Simulation summary

Crystal & Space group & System & Functional & Remark & a$_{iso}$(²⁷Al) [MHz] & ²⁷Al anisotropic hyperfine constant b (A∥ = a + 2b) [MHz] \\
\hline
wurtzite AlN & - & (Zr$_{Al}$ + Zr$_{Al}$) complex, charge -1, spin 1/2, about Cs symmetry, nucleus: Al with 4 N at 1.88 to 1.90 Å, 5.4 Å from the atom with the most spin, mean of 2 alike & DD-PBE0 on HSE06 geometries & the isotropic part lacks core polarization & 6.34 & 0.43 \\
alpha-Al2O3 & R-3c & Zr on Al's site next to Zr on Al's site, charge -1, spin 1/2, about Ci symmetry, nucleus: Al with 6 O at 1.85 to 2.00 Å, 3.55 Å from the atom with the most spin, mean of 2 alike & r2SCAN on HSE06 geometries & the isotropic part lacks core polarization & 6.88 & 0.53 \\